{"compound": "GeSc2Se4", "space_group": "I-4m2", "method": "PET-OMat-S (machine-learned potential)", "ΔHf [eV atom⁻¹]": -1.19}